First-principles data

amorphous In-Ga-Zn-O (In:Ga:Zn = 5:1:6), In atom (bonded to 5 O at 2.03 to 2.50 Å), no defects, quench #6 by r2SCAN with semicore states (remark: such values missed their lab check, which had only other elements; a learned potential made the glass) -> ¹¹⁵In NMR quadrupolar coupling parameter C_Q 287 MHz
alpha-Al2O3 [R-3c], Hf on Al's site next to Zr on Al's site, in its lowest form at each charge by DFT-HSE06 (remark: not checked against measurements) -> relaxation volume of the defect with charge +1, electron chemical potential at the VBM 21.7 Å³, relaxation volume of the defect with charge +1, electron chemical potential at the CBM 29.9 Å³
aluminium nitride (AlN), Mg_Al-Zr_Al, lowest-energy configuration for each charge state by HSEsol (remark: its two charges lie on unlike sites or axes; not checked against measurements) -> donor level (+1/0) above Ev 0.18 eV, d(ET − EV)/dp, +1/0 level -6 meV/GPa, linear pressure coefficient of E_CBM − ε(+1/0) 49 meV/GPa
low quartz (silicon(IV) oxide), Al_Si-Kᵢ, lowest-energy configuration for each charge state by DD-r2SCAN (remark: depends on the cell's size; not checked against measurements) -> d(ET − EV)/dp, +1/0 level 12 meV/GPa, linear pressure coefficient of E_CBM − ε(+1/0) 117 meV/GPa
amorphous In-Zn oxide (In:Zn = 1:5), O atom (bonded to 4 Zn; 2.86 Å from the defect) at an O vacancy (charge 0; the missing O was bonded to 2 In and 2 Zn; nearest metals Zn at 1.7 Å, In at 1.9 Å, In at 2.3 Å, Zn at 2.3 Å and Zn at 2.9 Å) by LAK on r2SCAN geometries (remark: such values missed their lab check; a learned potential made the glass; it may ionize in a larger cell; the sign means little, as η is near 1) -> ¹⁷O quadrupole coupling constant (C_Q) 1.98 MHz
polar orthorhombic (Pca21) Hf0.5Zr0.5O2 with Ti on 12.5% of the cation sites, (111) film at +2% biaxial strain, one quasi-random Hf14Zr14Ti4O64 cell, uniform polarization reversal with oxygen crossing the cation planes, through Pbcm by r2SCAN+rVV10 -> volume per cation site (TS) 33.13 Å³, computed bandgap (at the transition state) 3.34 eV
ZrCp(NMe2)3 adsorbed on bare bixbyite Y2O3(111), non-dissociative adsorption, θ = 0.52 nm⁻² by RPBE-D3//r2SCAN+rVV10 (remark: not checked against measurements) -> electronic adsorption energy ΔE_ads, exothermic negative -2.42 eV
C3H5⁺ channel of electron-impact ionization of gaseous Mo(allyl)(CO)₂, e⁻ + Mo(allyl)(CO)₂ → Mo(CO)₂ + C3H5⁺ + 2 e⁻ by CCSD(T)//ωB97X-D3(BJ) (remark: not checked against measurements; some of this molecule's thresholds have a large triples correction; a ground state's spin is unsure) -> thermodynamic threshold (T = 0 K) 11.18 eV
cubic diamond (carbon), B_C-S_C, lowest-energy configuration for each charge state by DD-r2SCAN -> minimum principal component of the elastic dipole tensor for q = 0 (positive = expansive) 19.1 eV, intermediate principal elastic dipole component, charge 0 (sign convention: positive = expansive) 26.3 eV, P1 in the 0 charge state (elastic dipole principal values ordered P1 ≥ P2 ≥ P3, positive for dilatation of the crystal) 37.8 eV
monoclinic hafnium(IV) oxide, S_O-Cuᵢ, charge 0, spin 1/2, on the O site with 3 Hf at a mean 2.08 Å, about C1 symmetry, nucleus: Hf with 7 O at 2.03 to 2.29 Å, 4.4 Å from the atom with the most spin by r2SCAN on HSE06 geometries (remark: this charge is never the stable one) -> spin-up minus spin-down electron count in the atom's Voronoi cell 0.021 electrons
clean Si(001)-2×1, band of the bend of SiH bonded to Ge and two Si (2 modes per cell) at the reacting site after the step Ge2H6(g) → Ge2H5* + H* (at the two atoms of one dimer (bare Si and bare Ge)), 2.4 nm² cell by rev-vdW-DF2 (remark: not checked against measurements; the product may have lower forms) -> integrated IR absorption intensity per cell, polarised along the surface normal 0.1 km/mol
bare Ir(111), ordered monolayer of the sulfonic acid C4H10O3S (R-SO3H → RSO3* + ½ H2, R = butyl), 5.24 molecules per nm², 1 per cell by r2SCAN+rVV10 on rev-vdW-DF2 geometries (remark: this kind of calculation missed its lab check; such changes were mostly too negative) -> work function change upon coating -3.64 eV
the product complex of the gas-phase abstraction Ru(EtCp)(dmpd) + F → Ru(cyclo[C(CHCH3)CHCHCHCH])(dmpd) + HF, doublet; dmpd: 2,4-dimethylpentadienyl by ωB97M-V//ωB97X-D3(BJ) (remark: not checked against measurements) -> enthalpy at 298 K with respect to the infinitely separated reactants -222.8 kJ mol⁻¹
Ga-doped MgZnO₂ (Pmc2₁), 6.25% Ga_Mg, 1.3×10²¹ cm⁻³, ordered alloy supercell, periodic charge-neutral doping, pristine r2SCAN lattice constants, SOC not included by DFT-r2SCAN (remark: not checked against measurements) -> ratio of doped to pristine band group velocity at the Fermi level, with supercell folding corrected for 0.99, spectral weight retained by the unfolded band at EF 94 %, projection of the band onto Ga atoms at the Fermi surface 4.5 %, wavefunction weight of the undoped band on the replaced atom at kF 0.6 %
gaseous CuO2, name: copper dioxide by binary-encounter-Bethe (BEB) theory on G0W0 levels//ωB97X-D3(BJ) (remark: not checked against measurements; a ground state's spin is unsure) -> Maxwellian-averaged ionization rate coefficient at an electron temperature of 2 eV 7.1e-17 m³/s, Maxwellian-averaged ionization rate coefficient at an electron temperature of 3 eV 7.4e-16 m³/s, Maxwellian-averaged ionization rate coefficient at an electron temperature of 5 eV 5.8e-15 m³/s, Maxwellian-averaged ionization rate coefficient at an electron temperature of 10 eV 3.4e-14 m³/s
Ru₂Al₃ [I4/mmm], Sb diffusion by exchange with a vacancy, starting from Sb_Ru + V_Ru, lowest-energy pair with Sb moved to the Al site by PBEsol on r2SCAN geometries (remark: the same calculation in r2SCAN missed its lab check; an upper bound) -> extrinsic diffusion activation energy (fixed vacancy concentration) 2.99 eV
amorphous In-Ga-O with In:Ga = 1:2, O atom (bonded to 1 In and 2 Ga; 2.89 Å from the defect) at interstitial H (charge -1; as a hydroxyl; nearest metals Ga at 2.5 Å, In at 2.6 Å, Ga at 2.8 Å, In at 2.9 Å and Ga at 2.9 Å) by DFT-r2SCAN (remark: not checked against measurements; a learned potential made the glass; metals trap two of the electrons, and in HSE06 such forms are almost never as stable as charge +1; includes a lasting rearrangement of the glass; without the cell's charged background, about 0.2 eV higher per unit of positive charge; with the core hole its sign may differ) -> initial-state O 1s binding energy relative to the average for oxygen in the defect-free film -0.03 eV, initial-state O 1s core-level binding energy shift relative to the same atom in the defect-free structure -0.07 eV
reaction MoO2(acac)2* → MoO(acac)2* + O* on Mo(110) precovered with 4.6 NH per nm², 1.75 nm² cell, acac: acetylacetonate by rev-vdW-DF2 (remark: the barrier may be too high, as the path starts above the reactants' lowest state; the layer rearranges into a higher form than its reference, and a lower one may exist) -> TS Mo···O distance (bond cleavage) 3.02 Å, imaginary frequency of the transition state (magnitude, rigid slab) 175 cm-1, net QTAIM charge on the adsorbate in the transition state -2.62 e, ZPE(TS) − ZPE(reactant state) -0.02 eV
amorphous In-Ga-Zn-O (In:Ga:Zn = 3:2:1), In atom (bonded to 6 O; 3.16 Å from the defect) at an O vacancy holding two H (charge 0; as two H on metals; the missing O was bonded to 2 In and 2 Ga; nearest metals Ga at 1.6 Å, Ga at 1.9 Å, In at 2.9 Å, In at 3.4 Å and In at 3.5 Å) by DFT-r2SCAN (remark: such values missed their lab check, which had only other elements; a learned potential made the glass; includes a lasting rearrangement of the glass) -> ¹¹⁵In NMR quadrupolar coupling parameter C_Q -136 MHz, electric field gradient asymmetry parameter 0.71
Ru(0001) with no preadsorbed species, band of the bend of CH bonded to two C and N (the higher in wavenumber of 2 such; 2 modes per cell) at the reacting site after the step SiH3(NiPr2) → SiH3* + NiPr2*, 1.0 nm² surface cell by r2SCAN+rVV10 (remark: not checked against measurements; the product may have lower forms) -> integrated IR absorption intensity per cell, polarised along the surface normal 13 km/mol
silicon carbodiimide nitride (Si₂CN₄) [Aea2], Pd_Si center by DD-RSH-CAM -> nearest-neighbour Pd–N distance, charge state -1 1.96 Å, displacement of Pd from the lattice site in charge state -1 0.45 Å, nearest-neighbour Pd–N distance, charge state -2 2.09 Å, displacement of Pd from the lattice site in charge state -2 0.51 Å, nearest-neighbour Pd–N distance, charge state -3 2.11 Å, displacement of Pd from the lattice site in charge state -3 0.78 Å
the reaction MoO2Cl2* → MoO2Cl* + Cl* on Si-terminated Mo3Si(110) precovered with 7.4 CH3 per nm², 1.35 nm² cell by RPBE//rev-vdW-DF2 (remark: the surface itself rearranges; the layer rearranges into a higher form than its reference, and a lower one may exist; the layer has a lower arrangement that the search missed; the saddle has no imaginary mode on a rigid slab; the reactant is unbound in this method, so this means little) -> reaction barrier measured from the adsorbed reactant 0.78 eV
R-3c α-Ga₂O₃ with 1.56% Zr_Ga (Zr concentration 6.5×10²⁰ cm⁻³), periodic neutral impurities, r2SCAN lattice of the undoped host, spin-orbit coupling neglected by DFT-r2SCAN (remark: the same calculation in HSE06 missed its lab check) -> optical effective mass along the c axis (undoped host, rigid bands, same electron concentration) 0.385 m_0, rigid-band optical mass m*_opt perpendicular to c of the undoped crystal at matched electron density 0.368 m_0
rutile germanium(IV) oxide, V_O-V_O, charge state +1, total spin 1/2, point group close to C2h by r2SCAN on HSE06 geometries -> total spin-up minus spin-down population of the Ge atoms 0.59 electrons, total spin-up minus spin-down population of the O atoms 0.41 electrons
β-Ga2O3 [C2/m], Ca on Ga's site next to Ge on Ga's site, charge 0, on the Ga site with 6 O at 1.94 to 2.07 Å and the Ga site with 4 O at 1.84 to 1.87 Å, atom: O with 1 Ge at 1.73 Å, 1 Ga at 1.84 Å and 1 Ca at 2.21 Å, 1.7 Å from the defect by HSE06 ΔSCF on r2SCAN geometries (remark: such values missed their lab check) -> O 1s BE shift referenced to the same crystallographic site in the pristine host 0.31 eV, O 1s core-level binding energy shift relative to the average over O sites in the perfect crystal 0.44 eV
AlH3(N(CH3)3) adsorbed on Al-terminated Al3Ta(110) precovered with 5.7 I per nm², supercell area of 1.4 nm² by rev-vdW-DF2 (remark: this method missed its lab check on clean surfaces; the layer rearranges into a higher form than its reference, and a lower one may exist; an adsorbed state may be short-lived; it binds differently on the clean surface) -> shift in adsorption energy vs. the clean surface (positive if weaker) -0.06 eV
self-trapped holes (a peroxide at charge +2) in amorphous Ga-Zn oxide (Ga:Zn = 1:5), average over sites at the VBM by HSE06 (relaxed in HSE06) (remark: a learned potential made the glass; not checked against measurements, and a related check on crystals missed) -> transition level (+2/0) above Ev 0.72 eV, double donor level (+2/+1) above Ev 1.09 eV, donor level (+1/0) above Ev 0.36 eV
4H-SiC(112̄0) (rest of the surface covered with H), reaction CH3* + H* → CH2* + H2(g) (elimination from an adsorbed fragment; the group's H leaves with the other site's H) at two bonded surface atoms (Si-CH3 and C-H), cell area 1.07 nm² by HSE06-D3(BJ)//r2SCAN+rVV10 (remark: its k-points omit Γ, so the gap may be too wide) -> computed energy gap of the unreacted thin slab including surface states 4.53 eV, highest occupied level of the slab relative to the vacuum level before the reaction -5.89 eV, slab ε_LUMO referenced to the vacuum level (before reaction) -1.36 eV, computed thin-slab Eg at the TS including surface states 2.59 eV
T-phase (P4mm) BaTiO₃ (001) layer between two grounded Pt (001) contacts, thickness 17 cation planes, TiO₂ ends, fcc Pt electrodes strained to the ferroelectric, ideal sharp monodomain model, complete Al replacement of the top interface's outermost cations, polarized toward the top, plane 1 at the interface P points away from by r2SCAN+rVV10 (remark: not checked against measurements) -> average cation Bader charge in cation layer 13 2.29 e, average cation Bader charge in cation layer 14 1.56 e, average cation Bader charge in cation layer 15 2.30 e, average cation Bader charge in cation layer 16 1.56 e, average cation Bader charge in cation layer 17 2.49 e
amorphous In-Ga-Zn oxide (In:Ga:Zn = 1:3:2), Zn atom (bonded to 4 O; 3.66 Å from the defect) at an O vacancy holding one H (charge -1; as H on metal; the missing O was bonded to 2 Ga and 1 Zn; nearest metals Ga at 1.5 Å, Ga at 1.6 Å, Zn at 2.0 Å, Ga at 3.5 Å and Zn at 3.5 Å) by DFT-r2SCAN (remark: not checked against measurements; a learned potential made the glass; metals trap two of the electrons, and in HSE06 such forms are almost never as stable as charge +1; without the cell's charged background, about 0.2 eV higher per unit of positive charge; with the core hole its sign may differ) -> initial-state Zn 1s binding energy relative to the average for zinc in the defect-free film 0.04 eV, initial-state Zn 1s core-level binding energy shift relative to the same atom in the defect-free structure -0.05 eV
amorphous In-Ga-O with In:Ga = 1:1, O atom (bonded to 3 In and 1 Ga at 1.97 to 2.20 Å), no defects, quench #8 by r2SCAN with semicore states (remark: such values missed their lab check; a learned potential made the glass) -> ¹⁷O quadrupole coupling constant (C_Q) -2.20 MHz
aluminium arsenide (AlAs), Se_As center, charge +1, atom: As with 4 Al at 2.44 to 2.47 Å, 4.0 Å from the defect by PBEsol ΔSCF on r2SCAN geometries (remark: such values missed their lab check; one k-point can split like atoms by about 0.3 eV) -> As 3d binding energy shift with respect to the pristine bulk 0.34 eV